We ran r2SCAN+rVV10 on a supported Sb5 cluster on low-cristobalite SiO2(101) covered with OSiMe3 at 2.4 groups/nm² and OH at 2.4 groups/nm² (most favorable lying-down configuration) (remark: may include a change of the surface itself; the flat form isn't level) and found that its shortest Sb-Sb distance within the cluster is 2.66 Å, its shortest distance to a surface H atom is 3.09 Å, its net Bader charge on the cluster is 0.06 e, its net Hirshfeld spin moment on the cluster is 0.9 μB and its adhesion energy against the free cluster frozen in this shape (positive if bound) is 0.31 eV.